MgKAs in P4/nmm, no. 129 / r2SCAN+rVV10 / enthalpy of formation: -0.85 eV/atom
Li2CdGeTe4 in I-4 / r2SCAN+rVV10 / enthalpy of formation: -0.58 eV/atom